Computed values

AlTlPo₂ (space group I4/mcm) by r2SCAN shifted to the HSE06 gap+SOC => computed E_onset − E_g 0.45 eV, energy at which direct absorption first reaches 10 per micrometre 1.23 eV, α at 589 nm (direct transitions only) 36 per μm, η_max of an ideal 0.5 μm thick solar cell (direct transitions only) 0.5 %